DFT results

ZnBe2S3 (Cmc21), (110) surface
functional: r2SCAN+rVV10
E_surf: 0.73 J/m2

CuLiO(110) slab (I4/mmm)
functional: GGA-PBEsol
E_surf: 0.42 J/m2

Mg8Rh5 (Fd-3m), (111) surface
functional: r²SCAN
E_surf: 1.28 J/m2

Ti2HfNaN4(0001) slab (R3m)
functional: r²SCAN
E_surf: 1.14 J/m2